Simulation summary

Compound	Space group	Functional	Crystal density [g cm⁻³]	Nearest-neighbor distance averaged over all atoms [Å]	Lattice constant a [Å]	c-axis length [Å]	Ti-site bond length averaged over the 6 nearest neighbours [Å]
copper(II) hexafluorotitanate	I4/m	DFT-PBEsol	3.356	1.876	5.305	7.925	1.870